Simulation summary

| compound | system | method | remark | core-level In 3d5/2 binding-energy shift (relative to the substrate's own line) [eV] |
|---|---|---|---|---|
| clean a-InGaZnO4 slab | In atom (bonded to 2 C and N, and to O of the surface) of intact adsorbed (3-dimethylaminopropyl)dimethylindium, at a coverage of 0.86/nm² | HSE06 ΔSCF on r2SCAN+rVV10 geometries | its lab check passed, but had no case like this; one small patch, and a learned potential made the glass; partly dissociated, with a bond stretched by over 18%; at best metastable, as a reacted form is lower | 0.37 |